With r2SCAN, we obtain for the (11-20) surface plane of SnPbK2As2 (space group No. 156) (6.3 Å film) an ionization energy of 3.50 eV.

With r2SCAN, we obtain for ordered Sn1.25Si0.75GeC (space group No. 8) an E_form of 0.37 eV atom⁻¹.

Calculations on the (101) surface plane of NiPdLa4 (space group No. 124) (4.7 Å film) with HSE03 yield a calculated bandgap of 0.00 eV.

Calculations on a nanosheet of SnCu2Cl6 (space group No. 146) (1 layer) with rVV10 yield a cleaving energy of 0.29 J m-2.

Measurements on Sb2Se3 (Pnma) find a formation enthalpy of -128.7 kJ/mol (298.15 K, weighted average of two determinations, calorimetry). With r2SCAN, we obtain for Sb2Se3 (space group P21/m) an E_form of -0.24 eV atom⁻¹.

With PBEsol, we obtain for the (11-20) surface plane of ordered Sn0.8Ge0.2Te (space group No. 166) (8.8 Å film) an ionization energy of 4.45 eV.

Calculations on the point defect O_i^0 in Ga2In6N5As3 (space group No. 156) (48-atom cell) with r2SCAN (remark: doubtful: the cells may differ in a second way, such as a distortion that only some of them made, so their differences needn't come from the stated change) yield an average DOS within approximately ±0.4 eV of the Fermi level of 0.103 states/eV per atom.

With r²SCAN-L, we obtain for Bi3Sn2In5Au5 (space group No. 160) an average DOS within approximately ±0.4 eV of the Fermi level of 0.415 states/eV per atom.

With r2SCAN, we obtain for the point defect Zn_Cu (6-fold site) in In3Cu3Ni4 (space group No. 164) (1 in 9) a substitution energy of -0.59 eV.

Calculations on Sc2Mn3Zn2Cd2 (space group Fmm2) with r2SCAN yield a Cd–neighbour distance averaged over the 13 closest atoms of 2.923 angstrom.

Calculations on the (001) surface plane of Sn2PdLa (space group No. 63) (9.3 Å film) with HSE06 yield a calculated bandgap of 0.00 eV.

With MACE-MPA-0+D3(BJ) (machine-learned potential), we obtain for the point defect C_O in Zn2SiO4-II (1 in 16) a substitution energy of 7.16 eV.

With PBEsol, we obtain for ordered Na0.25Li0.75BeSb (space group No. 107) a bulk modulus K of 42 GPa.

With r2SCAN, we obtain for the point defect Ge_Te^0 (site 2 of 2) in GaY8Ge3Te4 (space group No. 166) (32-atom cell) a mean outward relaxation of the nearest neighbours around the defect of -0.151 angstrom and a greatest distance moved by any host atom of 0.162 angstrom.

Calculations on the (10-11) surface plane of ilmenite-type SnCaO3 (4.5 Å film) with PBEsol yield a specific surface energy of 0.95 J m-2.

Calculations on the (10-11) surface of Mo3N2 (space group R-3c) (8.3 Å film) with HSE06 yield an average DOS within approximately ±0.2 eV of the Fermi level of 0.488 states/eV per atom.